Simulation summary

a short-circuited NiSi₂(110)/wurtzite AlN(0001)/NiSi₂(110) capacitor (8 cation planes thick, fluorite-type NiSi2 strained to fit the film, abrupt single-domain model, planes counted from the interface that the polarization points away from) was studied in r²SCAN+rVV10 (remark: not checked against measurements; an electrode reconstructed), where its out-of-plane polar cation-anion offset in cation plane 7 equals 0.60 Å and its out-of-plane polar cation-anion offset in cation plane 8 equals 0.62 Å.
Within r²SCAN+rVV10, a wurtzite-type Ga₀.₆₇Sc₀.₃₃N(0001) capacitor with N-terminated NbN(111) electrodes at zero bias (t = 8 cation layers, ordered zigzag chains of minority cations, NbN (B1) strained to film, monodomain, abrupt interfaces, layers numbered along +P) (remark: not checked against measurements; the electrode is strained by up to 6.2%; an electrode reconstructed) is found to have an out-of-plane polar cation-anion offset in cation plane 7 of 0.56 Å and an out-of-plane polar cation-anion offset in cation plane 8 of 0.57 Å.
Within r²SCAN+rVV10, a shorted capacitor of tetragonal (P4mm) KNbO3 (001) between Ir(001) electrodes (17 cation planes thick, ending in NbO2, fcc Ir strained to fit the film, abrupt single-domain model, planes counted from the interface that the polarization points away from) (remark: not checked against measurements) is found to have an out-of-plane polar cation-anion offset in cation plane 7 of 0.11 Å, an out-of-plane polar cation-anion offset in cation plane 8 of 0.06 Å, an out-of-plane polar cation-anion offset in cation plane 9 of 0.11 Å, an out-of-plane polar cation-anion offset in cation plane 10 of 0.06 Å, an out-of-plane polar cation-anion offset in cation plane 11 of 0.11 Å and an out-of-plane polar cation-anion offset in cation plane 12 of 0.06 Å.
Within r²SCAN+rVV10, a shorted metal-ferroelectric-metal structure of Pca2_1 Hf₀.₅Zr₀.₅O₂(111) with Ru(0001) as top and bottom electrodes (8 cation planes thick, ordered alloy, hcp Ru strained to fit the film, abrupt single-domain model, polarization counted from cubic fluorite, planes counted from the interface that the polarization points away from) (remark: not checked against measurements) is found to have an out-of-plane polar cation-anion offset in cation plane 7 of 0.18 Å and an out-of-plane polar cation-anion offset in cation plane 8 of 0.22 Å.
Within r²SCAN+rVV10, a shorted capacitor of wurtzite AlN (0001) between Al(111) electrodes (8 cation planes thick, fcc Al strained to fit the film, abrupt single-domain model, polarized from bottom to top, with one N moved from the film's outermost layer into the electrode at the top interface, one per 58 Å², neutral cell, planes counted from the interface that the polarization points away from) (remark: not checked against measurements; an electrode reconstructed) is found to have an out-of-plane polar cation-anion offset in cation plane 7 of 0.59 Å and an out-of-plane polar cation-anion offset in cation plane 8 of 0.65 Å.
a short-circuited VN(001)/wurtzite AlN(0001)/VN(001) capacitor (8 cation layers, rock-salt VN strained to match the film, abrupt interfaces, single domain, layers numbered along the polarization direction) was studied in r²SCAN+rVV10 (remark: not checked against measurements; the electrode is strained by up to 7.3%; an electrode reconstructed), where its out-of-plane polar cation-anion offset in cation plane 7 equals 0.59 Å and its out-of-plane polar cation-anion offset in cation plane 8 equals 0.59 Å.
Within r²SCAN+rVV10, a shorted capacitor of wurtzite Al0.67Sc0.33N (0001) between Al(111) electrodes (8 cation planes thick, ordered alloy with zigzag chains of the rarer cation, fcc Al strained to fit the film, abrupt single-domain model, with 1/3 F added for each outermost cation at its top interface, polarized toward the top interface, planes counted from the interface that the polarization points away from) (remark: not checked against measurements; an electrode reconstructed) is found to have an out-of-plane polar cation-anion offset in cation plane 7 of 0.49 Å and an out-of-plane polar cation-anion offset in cation plane 8 of 0.53 Å.
a shorted capacitor of tetragonal (P4mm) BaTiO3 (001) between SrO-ended SrRuO3(001) electrodes (9 cation planes thick, ending in TiO2, cubic perovskite SrRuO3 strained to fit the film, abrupt single-domain model, polarity named as it started, planes counted from the interface that the polarization points away from) was studied in r²SCAN+rVV10 (remark: not checked against measurements; the film lost most of its polarization as it relaxed), where its out-of-plane polar cation-anion offset in cation plane 7 equals 0.01 Å, its out-of-plane polar cation-anion offset in cation plane 8 equals 0.01 Å and its out-of-plane polar cation-anion offset in cation plane 9 equals -0.02 Å.
tetragonal (P4mm) BaTiO₃(001) sandwiched between short-circuited Al(001) electrodes (17 cation planes thick, ending in BaO, fcc Al strained to fit the film, abrupt single-domain model, planes counted from the interface that the polarization points away from) was studied in r²SCAN+rVV10 (remark: not checked against measurements; an electrode reconstructed), where its out-of-plane polar cation-anion offset in cation plane 7 equals 0.09 Å, its out-of-plane polar cation-anion offset in cation plane 8 equals 0.08 Å, its out-of-plane polar cation-anion offset in cation plane 9 equals 0.04 Å, its out-of-plane polar cation-anion offset in cation plane 10 equals 0.01 Å, its out-of-plane polar cation-anion offset in cation plane 11 equals -0.03 Å and its out-of-plane polar cation-anion offset in cation plane 12 equals -0.08 Å.
a shorted capacitor of wurtzite Al0.67Sc0.33N (0001) between Pt(111) electrodes (8 cation planes thick, ordered alloy with zigzag chains of the rarer cation, at +1% biaxial strain, fcc Pt strained to fit the film, abrupt single-domain model, planes counted from the interface that the polarization points away from) was studied in r²SCAN+rVV10 (remark: not checked against measurements), where its out-of-plane polar cation-anion offset in cation plane 7 equals 0.48 Å and its out-of-plane polar cation-anion offset in cation plane 8 equals 0.53 Å.
a short-circuited SrRuO₃/PbTiO₃/SrRuO₃ (001) capacitor with a tetragonal P4mm film and SrO-terminated electrodes (monodomain ferroelectric of 17 cation planes with TiO₂ terminations, biaxially strained by -2%, cubic-perovskite-type SrRuO₃ epitaxially strained to it, atomically sharp interfaces, planes counted from the interface with negative bound polarization charge) was studied in r²SCAN+rVV10 (remark: not checked against measurements), where its out-of-plane polar cation-anion offset in cation plane 7 equals 0.30 Å, its out-of-plane polar cation-anion offset in cation plane 8 equals 0.34 Å, its out-of-plane polar cation-anion offset in cation plane 9 equals 0.30 Å, its out-of-plane polar cation-anion offset in cation plane 10 equals 0.34 Å, its out-of-plane polar cation-anion offset in cation plane 11 equals 0.30 Å and its out-of-plane polar cation-anion offset in cation plane 12 equals 0.34 Å.
the short-circuited Ru/wz-AlN/Ru heterostructure with all layers (0001)-oriented (10 cation planes thick, hcp Ru strained to fit the film, abrupt single-domain model, planes counted from the interface that the polarization points away from) was studied in r²SCAN+rVV10 (remark: not checked against measurements), where its out-of-plane polar cation-anion offset in cation plane 7 equals 0.59 Å, its out-of-plane polar cation-anion offset in cation plane 8 equals 0.59 Å, its out-of-plane polar cation-anion offset in cation plane 9 equals 0.59 Å and its out-of-plane polar cation-anion offset in cation plane 10 equals 0.63 Å.
Within r²SCAN+rVV10, a parallel-plate capacitor of wurtzite-type AlN(0001) with both Rh(111) plates grounded (8 cation layers thick, fcc Rh strained to match the film, abrupt interfaces, single domain, layers numbered along the polarization direction) (remark: not checked against measurements) is found to have an out-of-plane polar cation-anion offset in cation plane 7 of 0.59 Å and an out-of-plane polar cation-anion offset in cation plane 8 of 0.63 Å.
a shorted capacitor of wurtzite ZnO (0001) between Pt(111) electrodes (8 cation planes thick, fcc Pt strained to fit the film, abrupt single-domain model, planes counted from the interface that the polarization points away from) was studied in r²SCAN+rVV10 (remark: not checked against measurements), where its out-of-plane polar cation-anion offset in cation plane 7 equals 0.64 Å and its out-of-plane polar cation-anion offset in cation plane 8 equals 0.71 Å.
tetragonal (P4mm) PbTiO₃(001) sandwiched between short-circuited Pt(001) electrodes (17 cation planes thick, ending in TiO2, fcc Pt strained to fit the film, abrupt single-domain model, with Nb in place of all the outermost cations at its top interface, polarized away from the top interface, planes counted from the interface that the polarization points away from) was studied in r²SCAN+rVV10 (remark: not checked against measurements), where its out-of-plane polar cation-anion offset in cation plane 7 equals 0.35 Å, its out-of-plane polar cation-anion offset in cation plane 8 equals 0.49 Å, its out-of-plane polar cation-anion offset in cation plane 9 equals 0.35 Å, its out-of-plane polar cation-anion offset in cation plane 10 equals 0.49 Å, its out-of-plane polar cation-anion offset in cation plane 11 equals 0.35 Å and its out-of-plane polar cation-anion offset in cation plane 12 equals 0.49 Å.
Within r²SCAN+rVV10, tetragonal (P4mm) KNbO₃(001) sandwiched between short-circuited Pd(001) electrodes (17 cation planes thick, ending in NbO2, fcc Pd strained to fit the film, abrupt single-domain model, planes counted from the interface that the polarization points away from) (remark: not checked against measurements) is found to have an out-of-plane polar cation-anion offset in cation plane 7 of 0.13 Å, an out-of-plane polar cation-anion offset in cation plane 8 of 0.08 Å, an out-of-plane polar cation-anion offset in cation plane 9 of 0.13 Å, an out-of-plane polar cation-anion offset in cation plane 10 of 0.08 Å, an out-of-plane polar cation-anion offset in cation plane 11 of 0.13 Å and an out-of-plane polar cation-anion offset in cation plane 12 of 0.07 Å.
tetragonal (P4mm) PbZr₀.₅Ti₀.₅O₃(001) sandwiched between short-circuited Al(001) electrodes (17 cation planes thick, ending in (Zr,Ti)O2, ordered alloy, fcc Al strained to fit the film, abrupt single-domain model, planes counted from the interface that the polarization points away from) was studied in r²SCAN+rVV10 (remark: not checked against measurements), where its out-of-plane polar cation-anion offset in cation plane 7 equals 0.38 Å, its out-of-plane polar cation-anion offset in cation plane 8 equals 0.52 Å, its out-of-plane polar cation-anion offset in cation plane 9 equals 0.39 Å, its out-of-plane polar cation-anion offset in cation plane 10 equals 0.52 Å, its out-of-plane polar cation-anion offset in cation plane 11 equals 0.39 Å and its out-of-plane polar cation-anion offset in cation plane 12 equals 0.52 Å.
tetragonal (P4mm) BaTiO₃(001) sandwiched between short-circuited Pt(001) electrodes (21 cation planes thick, ending in BaO, fcc Pt strained to fit the film, abrupt single-domain model, planes counted from the interface that the polarization points away from) was studied in r²SCAN+rVV10 (remark: not checked against measurements), where its out-of-plane polar cation-anion offset in cation plane 7 equals 0.15 Å, its out-of-plane polar cation-anion offset in cation plane 8 equals 0.16 Å, its out-of-plane polar cation-anion offset in cation plane 9 equals 0.15 Å, its out-of-plane polar cation-anion offset in cation plane 10 equals 0.16 Å, its out-of-plane polar cation-anion offset in cation plane 11 equals 0.15 Å and its out-of-plane polar cation-anion offset in cation plane 12 equals 0.16 Å.
a shorted capacitor of tetragonal (P4mm) KNbO3 (001) between SrO-ended SrVO3(001) electrodes (17 cation planes thick, ending in NbO2, cubic perovskite SrVO3 strained to fit the film, abrupt single-domain model, planes counted from the interface that the polarization points away from) was studied in r²SCAN+rVV10 (remark: not checked against measurements), where its out-of-plane polar cation-anion offset in cation plane 7 equals 0.13 Å, its out-of-plane polar cation-anion offset in cation plane 8 equals 0.08 Å, its out-of-plane polar cation-anion offset in cation plane 9 equals 0.12 Å, its out-of-plane polar cation-anion offset in cation plane 10 equals 0.07 Å, its out-of-plane polar cation-anion offset in cation plane 11 equals 0.09 Å and its out-of-plane polar cation-anion offset in cation plane 12 equals 0.05 Å.
a shorted capacitor of wurtzite Al0.67Sc0.33N (0001) on Ti-ended TiN(111) and under Al(111) (8 cation planes thick, ordered alloy with zigzag chains of the rarer cation, rock-salt TiN and fcc Al strained to fit the film, abrupt single-domain model, polarized toward the top interface, planes counted from the interface that the polarization points away from) was studied in r²SCAN+rVV10 (remark: not checked against measurements; the bottom electrode is strained by up to 5.6%), where its out-of-plane polar cation-anion offset in cation plane 7 equals 0.51 Å and its out-of-plane polar cation-anion offset in cation plane 8 equals 0.56 Å.
a parallel-plate capacitor of wurtzite-type AlN(0001) with both Cu(111) plates grounded (8 cation layers thick, fcc Cu strained to match the film, abrupt interfaces, single domain, layers numbered along the polarization direction) was studied in r²SCAN+rVV10 (remark: not checked against measurements), where its out-of-plane polar cation-anion offset in cation plane 7 equals 0.58 Å and its out-of-plane polar cation-anion offset in cation plane 8 equals 0.62 Å.
tetragonal (P4mm) BaTiO₃(001) sandwiched between short-circuited Fe(001) electrodes (17 cation planes thick, ending in TiO2, bcc Fe strained to fit the film, abrupt single-domain model, planes counted from the interface that the polarization points away from) was studied in r²SCAN+rVV10 (remark: not checked against measurements), where its out-of-plane polar cation-anion offset in cation plane 7 equals 0.13 Å, its out-of-plane polar cation-anion offset in cation plane 8 equals 0.11 Å, its out-of-plane polar cation-anion offset in cation plane 9 equals 0.13 Å, its out-of-plane polar cation-anion offset in cation plane 10 equals 0.11 Å, its out-of-plane polar cation-anion offset in cation plane 11 equals 0.13 Å and its out-of-plane polar cation-anion offset in cation plane 12 equals 0.10 Å.
Within r²SCAN+rVV10, a parallel-plate capacitor of wurtzite-type GaN(0001) with both Ta(110) plates grounded (8 cation planes thick, bcc Ta strained to fit the film, single domain, planes counted from the interface that the polarization points away from) (remark: not checked against measurements; an interface reacted) is found to have an out-of-plane polar cation-anion offset in cation plane 7 of 0.67 Å and an out-of-plane polar cation-anion offset in cation plane 8 of -0.97 Å.
a short-circuited capacitor of tetragonal P4mm KNbO₃(001) with TiC(001) electrodes (17 cation planes thick, ending in NbO2, rock-salt TiC strained to fit the film, abrupt single-domain model, planes counted from the interface that the polarization points away from) was studied in r²SCAN+rVV10 (remark: not checked against measurements; the electrode is strained by up to 8.1%), where its out-of-plane polar cation-anion offset in cation plane 7 equals 0.13 Å, its out-of-plane polar cation-anion offset in cation plane 8 equals 0.08 Å, its out-of-plane polar cation-anion offset in cation plane 9 equals 0.13 Å, its out-of-plane polar cation-anion offset in cation plane 10 equals 0.08 Å, its out-of-plane polar cation-anion offset in cation plane 11 equals 0.12 Å and its out-of-plane polar cation-anion offset in cation plane 12 equals 0.07 Å.
a parallel-plate capacitor of wurtzite-type Al₀.₈₆Sc₀.₁₄N(0001) with both Pt(111) plates grounded (abrupt-interface single-domain slab with 8 cation planes, minority cations forming ordered zigzag chains, film lattice imposed in plane on fcc Pt, polarization directed toward higher plane numbers) was studied in r²SCAN+rVV10 (remark: not checked against measurements), where its out-of-plane polar cation-anion offset in cation plane 7 equals 0.56 Å and its out-of-plane polar cation-anion offset in cation plane 8 equals 0.61 Å.
Within r²SCAN+rVV10, a wurtzite-type Al₀.₇₅Y₀.₂₅N(0001) capacitor with Si-terminated NiSi₂(111) electrodes at zero bias (8 cation planes thick, ordered alloy with zigzag chains of the rarer cation, fluorite-type NiSi2 strained to fit the film, abrupt single-domain model, planes counted from the interface that the polarization points away from) (remark: not checked against measurements) is found to have an out-of-plane polar cation-anion offset in cation plane 7 of 0.58 Å and an out-of-plane polar cation-anion offset in cation plane 8 of 0.55 Å.
a short-circuited RhAl/KNbO₃/RhAl (001) heterostructure with Rh-terminated RhAl and with KNbO₃ in the tetragonal P4mm phase (ferroelectric thickness 17 cation layers, KO terminal planes, CsCl-structure RhAl contacts strained to match the film, ideally abrupt interfaces, one domain, first layer next to the electrode that P points away from) was studied in r²SCAN+rVV10 (remark: not checked against measurements; the electrode is strained by up to 5.6%), where its out-of-plane polar cation-anion offset in cation plane 7 equals 0.06 Å, its out-of-plane polar cation-anion offset in cation plane 8 equals 0.10 Å, its out-of-plane polar cation-anion offset in cation plane 9 equals 0.06 Å, its out-of-plane polar cation-anion offset in cation plane 10 equals 0.10 Å, its out-of-plane polar cation-anion offset in cation plane 11 equals 0.06 Å and its out-of-plane polar cation-anion offset in cation plane 12 equals 0.10 Å.